compound; symmetry; case; functional; remark; result
gallium zinc oxide (amorphous, 5 Ga per 1 Zn); -; "O atom (neighbours Ga at 1.89 Å (which has 3 O), Ga at 1.98 Å (5 O), Ga at 2.06 Å (5 O); 3.02 Å from the defect) at an O vacancy (charge 0; the missing O was bonded to 3 Ga and 1 Zn; nearest metals Ga at 1.4 Å, Ga at 1.8 Å, Zn at 2.6 Å, Ga at 2.8 Å and Ga at 3.5 Å)"; LAK ΔSCF on r2SCAN geometries; "not checked against measurements; a learned potential made the glass; includes a lasting rearrangement of the glass"; core-level O 1s binding-energy shift (relative to its element's mean in the defect-free film) -1.20 eV
monoclinic HfO2; P2_1/c; substitutional S impurity at the O site neighboring a substitutional Ca impurity at the Hf site (S_O–Ca_Hf), charge -1, spin 1/2, on the O site with 3 Hf at a mean 2.08 Å, about C1 symmetry, nucleus: S with 2 O at 2.35 to 2.57 Å, 3 Hf at 2.43 to 2.75 Å and 1 Ca at 2.90 Å, part of the defect and with the most spin; HSE06 hybrid DFT; "this charge is never the stable one; the isotropic part lacks core polarization"; "principal ³³S hyperfine value (smallest in size) -35.1 MHz; principal ³³S hyperfine value (middle in size) -35.6 MHz; principal ³³S hyperfine value (largest in size) 153 MHz"
reaction MoCp(CO)2(NO)* → Mo(cyclo[CCHCHCHCH])(CO)2(NO)* + H* on Mo(321) precovered with 1.8 (Cp) per nm²; -; in-plane cell area 1.67 nm²; RPBE//rev-vdW-DF2; an adsorbed state may be short-lived; activation barrier from the adsorbed reactant 1.13 eV
Si(110) covered with hydrogen except at the reacting site; -; "band of the symmetric As-H stretch of AsH2 bonded to Ge (mixed with the Si-H stretch of SiH bonded to three Si; one mode per cell) at the reacting site after the step AsH3(g) → AsH2* + H* (at two bonded surface atoms (bare Ge and bare Ge)), in-plane cell area of 1.3 nm²"; rev-vdW-DF2; the product may have lower forms; mean length of the stretching bonds 1.536 Å